Computed values

Compound, Symmetry, Case, Theory, Remark, Surface energy γ [J/m²]
PtTiSi2, Pmn21, "(010) facet, film 10.9 angstroms in thickness", r2SCAN, doubtful: it includes the strain energy of another functional's geometry, 1.69
Y2GdN3, P-3m1, "(11-20) facet, film 3.4 angstroms in thickness", SevenNet-l3i5+D3(BJ) (machine-learned potential), -, 1.63